Simulation summary

Crystal  Space group  System  Method  Remark  Result
half-Heusler TiPtGe  F4̄3m  Na incorporated on the Pt sublattice (Na_Pt), 1 out of 8  DFT-LDA  doubtful: it includes the strain energy of another functional's geometry  substitution energy 6.34 eV
calcium iodide  -  2D slab  DFT (PBEsol)  -  EA 2.92 eV
VPdS₂  P6̄m2  -  DFT (PBEsol)  -  Debye characteristic temperature from elastic data 425.7 K
Mg₆PtGa₂(101̄0) surface  P6̄2m  film thickness 6.7 Å  DFT (PBEsol)  -  theoretical VBM–CBM gap 0.00 eV
Ba2CoN2  I4/mmm  (001) surface, 19.0 Å film  hybrid DFT (HSE06)  -  E_vac − E_VBM 1.79 eV
AuCuSi₂  P2/m  neutral Si-on-Cu antisite (Si_Cu), 32-atom cell, μi = μi(pure element)  DFT (PBEsol)  -  defect formation enthalpy ΔHf 1.36 eV
Ga₄Al₃P₇  I4̄m2  Si incorporated on the P sublattice (Si_P) (site 3 of 4), 14.3% Si doping  DFT-LDA  -  theoretical energy gap between occupied and unoccupied states 0.000 eV
Ga₆Te₃SeS₂  Cm  2D slab, 1-layer  HSE12s  -  theoretical smallest valence-to-conduction band gap at the same k-point 2.522 eV
AuCuGa₂O₄(112̄0) surface  P6̄m2  film thickness 7.5 Å  HISS+SOC  -  E_vac − E_VBM 5.18 eV
MnP-type rhodium monoarsenide(1 0 0) surface  -  film thickness 14.1 Å  hybrid DFT (HSE06)  doubtful  work function Φ 5.06 eV
Ti₂AgAl₃  P3m1  neutral Al-on-Ag antisite (Al_Ag), 24-atom cell, μi = μi(pure element)  DFT (PBEsol)  -  defect formation enthalpy ΔHf 0.30 eV
BaCaCdAsBi  Cmc2₁  -  DFT (PBEsol)  -  cell volume per atom 30.6 A^3/atom
YbPd₂Si  Pnma  -  hybrid DFT (HSE06)  doubtful: it includes the strain energy of another functional's geometry  enthalpy of formation -0.92 eV atom⁻¹
ZnSiN2  I-42d  Li substituting for Zn, 1 in 8  hybrid DFT (HSE06)  -  theoretical maximum bandgap in the neighbourhood of the Fermi energy 4.122 eV; theoretical energy gap between occupied and unoccupied states 0.000 eV; total magnetization of the cell 1 Bohr magnetons; maximum local spin moment 0.170 Bohr magnetons
Ti₂NbCo(1 1 0) surface  P4/mmm  film thickness 8.5 Å  DFT-LDA  doubtful: it includes the strain energy of another functional's geometry  specific surface energy 2.26 J/m²
HfIrRh2  P4/mmm  -  r2SCAN+rVV10  -  density of states N(E) averaged over approximately EF ± 0.4 eV 0.792 states/eV per atom
FeIr₂  C2/c  neutral interstitial C (Cᵢ), Fe-rich limit, 48-atom supercell  r2SCAN+rVV10  doubtful: it includes the strain energy of another functional's geometry  defect formation enthalpy ΔHf 1.85 eV
Sc₃Pd₇(1 0 0) surface  C2/m  film thickness 14.1 Å  WC  doubtful: it includes the strain energy of another functional's geometry  specific surface energy 1.68 J/m²
MgPt₂Ga(101̄0) surface  P6₃/mmc  film thickness 11.0 Å  DFT (PBEsol)  -  specific surface energy 1.74 J/m²
Y₂CuGa  -  (110)-oriented film, around 7 Å in thickness  DFT-LDA  -  work function Φ 3.86 eV
TiNb₅Ni₆  Immm  -  BEEF-vdW  -  theoretical VBM–CBM gap 0.00 eV
Ag2InGaSe2Te2  C2  Bi substituting for Se, 1 in 8  DFT (PBEsol)  -  substitution energy 1.59 eV
Y₂VAsO₈(1 0 0) surface  I4̄m2  film thickness 7.1 Å  DFT (PBEsol)  -  specific surface energy 0.58 J/m²
Pd2Te  I4/mmm  (001) surface, 8.2 Å film  DFT (PBEsol)  -  specific surface energy 1.31 J/m²
NaLiRu₂O₆  C2  -  vdW-DF2  doubtful: it includes the strain energy of another functional's geometry  enthalpy of formation -1.46 eV atom⁻¹
In2SnTeO8  Cmmm  -  DFT-LDA  -  average electron effective mass 0.19 m0
SnPtSSe3  Cm  sheet, 1 layer  DFT-LDA  doubtful  EA 5.03 eV
ordered CaMg₀.₅Zn₁.₅  P6₃/mmc  neutral Mg vacancy (V_Mg), 36-atom cell, μi = μi(pure element)  PET-OMat-S (machine-learned potential)  -  defect formation enthalpy ΔHf 0.86 eV
pyrochlore indium germanate  -  Mn incorporated on the Ge sublattice (Mn_Ge), 1 out of 8  optB88-vdW  doubtful: it includes the strain energy of another functional's geometry  substitution energy -1.06 eV
CsAuTe₂Se  C2/c  -  DFT (PBEsol)  without LO-TO splitting  highest optical phonon frequency at Γ 190 cm-1
La₃RhIn₃Si₂  P31m  neutral In-on-La antisite (In_La), supercell size: 27 atoms  DFT (r2SCAN)  doubtful: the average over energy may be far from the value at the Fermi level itself, and can even change the other way  density of states N(E) averaged over approximately EF ± 0.4 eV 0.398 states/eV per atom
Y₃Cu₂In₃  P6̄2m  -  DFT (PBEsol)  -  enthalpy of formation -0.44 eV atom⁻¹